Calculated properties

Fe3Ni2 [#53] by r2SCAN => first-neighbor distance r(Fe–Ni) 2.31 Å, smallest iron–iron separation d_min 2.46 Å
SrCuAtO6 [#149] by r²SCAN+U => first-neighbor distance r(Cu–O) 1.99 Å, first-neighbor distance r(At–O) 2.00 Å, first-neighbor distance r(Sr–O) 2.54 Å
LiTlCd2Br6 [#15] by r²SCAN+rVV10 => first-neighbor distance r(Li–Br) 2.48 Å, first-neighbor distance r(Cd–Br) 2.58 Å, first-neighbor distance r(Tl–Br) 3.23 Å
HoAgSe2 [P212121] by r2SCAN => first-neighbor distance r(Ag–Se) 2.71 Å, first-neighbor distance r(Ho–Se) 2.84 Å
CuMnSbO6 [#102] by r²SCAN+U => first-neighbor distance r(Mn–O) 1.88 Å, first-neighbor distance r(Cu–O) 1.96 Å, first-neighbor distance r(Sb–O) 1.97 Å
Ba2Ag15Ga2 [#166] by r2SCAN => smallest gallium–gallium separation d_min 2.55 Å, smallest silver–silver separation d_min 2.80 Å, first-neighbor distance r(Ba–Ag) 3.44 Å
Zr5CoAu2 [Pbam] by r2SCAN => first-neighbor distance r(Zr–Co) 2.50 Å, first-neighbor distance r(Zr–Au) 2.80 Å
Fr2NaFeF6 [Fm-3m] by r²SCAN+U => first-neighbor distance r(Fe–F) 1.97 Å, first-neighbor distance r(Na–F) 2.47 Å, first-neighbor distance r(Fr–F) 3.15 Å
C16H16FN3O4 [#2] by r²SCAN+rVV10 => smallest carbon–carbon separation d_min 1.38 Å
Cu2Au2Sn [#127] by r2SCAN => first-neighbor distance r(Cu–Au) 2.63 Å, first-neighbor distance r(Au–Sn) 2.87 Å
Gd4N2SeS2 [#12] by r2SCAN => first-neighbor distance r(Gd–N) 2.17 Å, first-neighbor distance r(Gd–S) 2.75 Å, first-neighbor distance r(Gd–Se) 2.91 Å
RaRu2O6 [#162] by r2SCAN => first-neighbor distance r(Ru–O) 1.94 Å, first-neighbor distance r(Ra–O) 2.75 Å
SrIn2SnO6 [R-3] by r2SCAN => first-neighbor distance r(Sn–O) 2.09 Å, first-neighbor distance r(In–O) 2.13 Å, first-neighbor distance r(Sr–O) 2.55 Å
LaAu2GaAl4 [#129] by r2SCAN => first-neighbor distance r(Au–Ga) 2.54 Å, first-neighbor distance r(Au–Al) 2.57 Å, first-neighbor distance r(La–Ga) 3.30 Å
AgMoBrCl6 [#1] by r²SCAN+rVV10 => first-neighbor distance r(Mo–Cl) 2.25 Å, first-neighbor distance r(Ag–Br) 2.48 Å
Cu3(PO4)2 [#14] by r2SCAN => first-neighbor distance r(P–O) 1.51 Å, first-neighbor distance r(Cu–O) 1.93 Å
PrPd3S4 [#223] by r2SCAN => first-neighbor distance r(Pd–S) 2.39 Å, first-neighbor distance r(Pr–S) 2.92 Å
LiNdBe2H8 [#147] by r2SCAN => first-neighbor distance r(Be–H) 1.40 Å, first-neighbor distance r(Li–H) 1.91 Å, first-neighbor distance r(Nd–H) 2.34 Å
Mg3Au4Al7 [#12] by r2SCAN => first-neighbor distance r(Au–Al) 2.51 Å, first-neighbor distance r(Mg–Au) 2.84 Å
LiTh2Ir4Si3 [#115] by r2SCAN => first-neighbor distance r(Ir–Si) 2.38 Å, first-neighbor distance r(Li–Ir) 2.50 Å, first-neighbor distance r(Th–Ir) 3.09 Å
Ca3Rh2In2 [#57] by r2SCAN => first-neighbor distance r(Rh–In) 2.67 Å, first-neighbor distance r(Ca–Rh) 2.94 Å, first-neighbor distance r(Ca–In) 3.14 Å
LaAg2Al5 [#71] by r2SCAN => first-neighbor distance r(Ag–Al) 2.54 Å, first-neighbor distance r(La–Ag) 3.29 Å
La4Ag [#139] by r2SCAN => first-neighbor distance r(La–Ag) 3.31 Å, smallest lanthanum–lanthanum separation d_min 3.75 Å
Mn2Pt5Ga [Pbam] by r2SCAN => first-neighbor distance r(Pt–Ga) 2.59 Å, first-neighbor distance r(Mn–Pt) 2.69 Å